First-principles data

r²SCAN run on 4H-SiC(0001)–AuSb₂ interface finished: interfacial energy = 1.78 J/m²
r²SCAN run on AlAs(001)–Eu interface finished: interfacial energy = -1.92 J/m²
r²SCAN run on Zn on BP(110) finished: interfacial energy = 1.38 J/m²
r²SCAN run on SiGe(110)–TaSi₂ interface finished: interfacial energy = 1.61 J/m²
r²SCAN run on Si(001)–TaSi₂ interface, with P segregated at the interface finished: interfacial energy = 1.46 J/m²
r²SCAN run on ZnTe(001)–Ni₅Ga₃ interface finished: interfacial energy = 1.16 J/m²
r²SCAN run on diamond(111)–Ni₂In₃ interface finished: interfacial energy = 3.92 J/m²
r²SCAN run on CdZnTe₂(001)–TiC interface finished: interfacial energy = 1.23 J/m²
r²SCAN run on Ge(001)–W interface finished: interfacial energy = 1.73 J/m²
r²SCAN run on InGaAs₂(110)–IrSi interface finished: interfacial energy = 1.23 J/m²
r²SCAN run on Ga₂AsSb(001)–RuAl interface finished: interfacial energy = 0.99 J/m²
r²SCAN run on Sc3CoC4 on AlAs(001) finished: interfacial energy = 0.07 J/m²
r²SCAN run on β-Ga₂O₃(010)–Er interface finished: interfacial energy = -6.05 J/m²
r²SCAN run on c-BN(110)–LaPb₃ interface finished: interfacial energy = 2.73 J/m²
r²SCAN run on 3C-SiC(001)–HfAl₃ interface finished: interfacial energy = 2.24 J/m²
r²SCAN run on ZnTe(001)–ScIn₃ interface finished: interfacial energy = 0.10 J/m²
r²SCAN run on H-terminated diamond(110)–VPt interface finished: interfacial energy = 0.54 J/m²
r²SCAN run on O-terminated diamond(001)–MoIr₃ interface finished: interfacial energy = 0.40 J/m²
r²SCAN run on Cd on ZnS(001) finished: interfacial energy = 0.20 J/m²
r²SCAN run on AlGaN₂(0001)–Pt₂Ga₃ interface finished: interfacial energy = 1.45 J/m²
r²SCAN run on GaN(0001)–Ag₃Sn interface finished: interfacial energy = 1.42 J/m²
r²SCAN run on Ge(001)–Ta₃B₄ interface finished: interfacial energy = 1.83 J/m²
r²SCAN run on 3C-SiC(001)–Pt₃Zn interface finished: interfacial energy = 0.37 J/m²
r²SCAN run on F-terminated diamond(110)–Ir interface finished: interfacial energy = -1.80 J/m²